Within r²SCAN on HSE06 geometries, Nb on Zr's site next to Si on Zr's site in monoclinic ZrO2 (P21/c) (charge -1, spin 1, about C1 symmetry, nucleus: Zr with 7 O at 2.07 to 2.26 Å, 3.45 Å from the atom with the most spin) (remark: not checked against measurements) is found to have a quadrupole coupling eQVzz/h of ⁹¹Zr of -19.6 MHz.